Crystal; Symmetry; Case; Functional; Remark; Result
Ba1 Bi1 Cu1; P-6m2, No. 187; (11-20) surface plane, 9.3 Å slab; r2SCAN meta-GGA; -; CBM depth below vacuum 2.67 eV
Be1 Mg1 Te4 Zn2; P3m1, No. 156; (11-20) surface plane, 4.2 Å slab; HISS; -; ionization potential 6.61 eV
Al1 Sb1 Te1 Zn1; R3m, No. 160; -; LAK; -; computed direct band gap 1.849 eV
Cu4 Pd1 Sb3 Sr2; C222, No. 21; Ga_Sb defect (4-fold site), substitution level 1/9; r2SCAN+SOC; doubtful: it includes the strain energy of another functional's geometry; ΔE_sub 0.64 eV